Calculated properties

| Compound | Functional | Remark | Result |
|---|---|---|---|
| amorphous Si88Zr12 oxynitride with 78% N | r²SCAN+rVV10 | a learned potential made the glass; this method failed its lab check; its conductivities tend to be low | vibrational thermal conductivity at 100 K in the Allen–Feldman model 0.438 W/(m·K); vibrational thermal conductivity at 150 K in the Allen–Feldman model 0.697 W/(m·K); vibrational thermal conductivity at 200 K in the Allen–Feldman model 0.897 W/(m·K); vibrational thermal conductivity at 250 K in the Allen–Feldman model 1.05 W/(m·K); vibrational thermal conductivity at 400 K in the Allen–Feldman model 1.32 W/(m·K); vibrational thermal conductivity at 500 K in the Allen–Feldman model 1.41 W/(m·K) |
| amorphous 91.3ZrO2–8.7Al2O3 (mol%) | r²SCAN+rVV10 | a learned potential made the glass | gravimetric density 5.159 g cm⁻³; modulus of elasticity 139.670 GPa; ⟨CN_cation⟩ 6.217; average distance between bonded atoms 2.097 Å; ΔEf -3.585 eV atom⁻¹ |
| amorphous Zr91Ti9 oxide | r²SCAN with HSE06's shift | a learned potential made the glass | theoretical Tauc band gap 4.670 eV; n(633 nm) 2.202 |
| amorphous 69.6HfO2–10.5Al2O3–19.9SiO2 (mol%) | r²SCAN with HSE06's shift | a learned potential made the glass | theoretical Tauc band gap 5.643 eV; n(633 nm) 1.930 |